First-principles data

r2SCAN+U run on trigonal BiCoRuO6 (space group P312) finished: wavelength of the reflectance dip = 490 nm, reflectivity at the bottom of the spectral dip = 20 %
r2SCAN meta-GGA run on BaLa(BO3)2 (space group R-3) finished: wavelength of the reflectance dip = 590 nm, reflectivity at the bottom of the spectral dip = 2 %
r2SCAN meta-GGA run on ZrPt6Zn (space group P4/mmm) finished: wavelength of the reflectance dip = 700 nm, reflectivity at the bottom of the spectral dip = 55 %
r2SCAN meta-GGA run on orthorhombic La2RhPd2 (space group Amm2) finished: wavelength of the reflectance dip = 570 nm, reflectivity at the bottom of the spectral dip = 47 %
r2SCAN meta-GGA run on trigonal Ti4Co2Pt3 (space group P-3m1) finished: wavelength of the reflectance dip = 510 nm, reflectivity at the bottom of the spectral dip = 50 %
r2SCAN meta-GGA run on tetragonal HfCu6Si2 (space group P4/mmm) finished: wavelength of the reflectance dip = 540 nm, reflectivity at the bottom of the spectral dip = 47 %
r2SCAN meta-GGA run on tetragonal BaAu6Si2 (space group P4/mmm) finished: wavelength of the reflectance dip = 600 nm, reflectivity at the bottom of the spectral dip = 56 %
r2SCAN+rVV10 run on monoclinic Ba4AgAuI2 (space group P2/m) finished: wavelength of the reflectance dip = 480 nm, reflectivity at the bottom of the spectral dip = 13 %
r2SCAN meta-GGA run on monoclinic Sc3Ga2Al4 (space group C2/m) finished: wavelength of the reflectance dip = 520 nm, reflectivity at the bottom of the spectral dip = 49 %
r2SCAN meta-GGA run on rhombohedral Ca3Pt8Ga (space group R3m) finished: wavelength of the reflectance dip = 710 nm, reflectivity at the bottom of the spectral dip = 54 %
r2SCAN meta-GGA run on monoclinic Mg6AuZn5 (space group P2/m) finished: wavelength of the reflectance dip = 450 nm, reflectivity at the bottom of the spectral dip = 74 %
r2SCAN meta-GGA run on hexagonal BaPd2Au3 (space group P6/mmm) finished: wavelength of the reflectance dip = 570 nm, reflectivity at the bottom of the spectral dip = 46 %
r2SCAN meta-GGA run on orthorhombic CaGa2Ge (space group Pnma) finished: wavelength of the reflectance dip = 420 nm, reflectivity at the bottom of the spectral dip = 55 %
r2SCAN meta-GGA run on tetragonal Ba2CuAu3Ge4 (space group P-4m2) finished: wavelength of the reflectance dip = 500 nm, reflectivity at the bottom of the spectral dip = 39 %
r2SCAN meta-GGA run on rhombohedral Mg4ZnGa (space group R-3m) finished: wavelength of the reflectance dip = 610 nm, reflectivity at the bottom of the spectral dip = 22 %
r2SCAN meta-GGA run on Sc2ZrIr3 (space group Cmmm) finished: wavelength of the reflectance dip = 450 nm, reflectivity at the bottom of the spectral dip = 39 %
r2SCAN meta-GGA run on tetragonal Sc2Rh3In (space group P4/mmm) finished: wavelength of the reflectance dip = 430 nm, reflectivity at the bottom of the spectral dip = 33 %
r2SCAN meta-GGA run on monoclinic Fe4Co (space group C2/m) finished: wavelength of the reflectance dip = 400 nm, reflectivity at the bottom of the spectral dip = 50 %
r2SCAN meta-GGA run on tetragonal ScPt2Au (space group I-4m2) finished: wavelength of the reflectance dip = 630 nm, reflectivity at the bottom of the spectral dip = 48 %
r2SCAN meta-GGA run on V6Mo5Ru (space group Immm) finished: wavelength of the reflectance dip = 450 nm, reflectivity at the bottom of the spectral dip = 56 %
r2SCAN meta-GGA run on Ba2Ca3InAl5 (space group P-6m2) finished: wavelength of the reflectance dip = 670 nm, reflectivity at the bottom of the spectral dip = 48 %
r2SCAN meta-GGA run on tetragonal Mg2RhIn2 (space group I4_1/amd) finished: wavelength of the reflectance dip = 390 nm, reflectivity at the bottom of the spectral dip = 53 %
r2SCAN meta-GGA run on tetragonal Zr2ZnIn (space group P4/mmm) finished: wavelength of the reflectance dip = 610 nm, reflectivity at the bottom of the spectral dip = 45 %
r2SCAN meta-GGA run on tetragonal BaLaIr4Ge4 (space group P4/mmm) finished: wavelength of the reflectance dip = 550 nm, reflectivity at the bottom of the spectral dip = 40 %
r2SCAN meta-GGA run on tetragonal Ti5RuRh4 (space group P4/mmm) finished: wavelength of the reflectance dip = 670 nm, reflectivity at the bottom of the spectral dip = 44 %
r2SCAN meta-GGA run on monoclinic Mg2NiSn2 (space group C2/m) finished: wavelength of the reflectance dip = 720 nm, reflectivity at the bottom of the spectral dip = 52 %
r2SCAN meta-GGA run on tetragonal Sr2Au7Sn (space group P-4m2) finished: wavelength of the reflectance dip = 410 nm, reflectivity at the bottom of the spectral dip = 38 %
r2SCAN meta-GGA run on SrYNi2Ge4 (space group Amm2) finished: wavelength of the reflectance dip = 460 nm, reflectivity at the bottom of the spectral dip = 40 %
r2SCAN meta-GGA run on Mg2AgGa (space group P4/mmm) finished: wavelength of the reflectance dip = 510 nm, reflectivity at the bottom of the spectral dip = 71 %
r2SCAN+U run on trigonal Sr3Fe2PdO9 (space group P-3m1) finished: wavelength of the reflectance dip = 680 nm, reflectivity at the bottom of the spectral dip = 24 %
r2SCAN meta-GGA run on tetragonal Sr2Ag3AlGe4 (space group P-4m2) finished: wavelength of the reflectance dip = 550 nm, reflectivity at the bottom of the spectral dip = 42 %
r2SCAN meta-GGA run on tetragonal V2Ru5Rh (space group I4/mmm) finished: wavelength of the reflectance dip = 650 nm, reflectivity at the bottom of the spectral dip = 68 %